Computed values

PBEsol run on LaY2Ga3N6 [C2] finished: formation energy referenced to the P3121 phases of LaGaN2 and YGaN2 = -4.165 meV atom⁻¹
HSE06 run on monoclinic La2YGa3N6 [C2] finished: formation energy referenced to the P3121 phases of LaGaN2 and YGaN2 = 4.090 meV atom⁻¹